Simulation summary

When vacancy-compensated Lu-doped HfO2 (monoclinic, P21/c) with 6.25% Lu on cation sites and 1.56% vacancies on O sites (εxx = εyy = 0% referred to the polar phase's (111) plane, this phase's own lowest-energy orientation, one SQS realization, Hf30Lu2O63) is calculated with r²SCAN+rVV10 (remark: the monoclinic phase is strongly distorted), the effective number of nearest neighbors of Lu is 5.9, the average bond distance of Lu to its bonded neighbors is 2.199 angstrom, the effective number of nearest neighbors of Hf is 6.2, the average bond distance of Hf to its bonded neighbors is 2.114 angstrom, the effective number of nearest neighbors of O is 3.2 and the average bond distance of O to its bonded neighbors is 2.121 angstrom.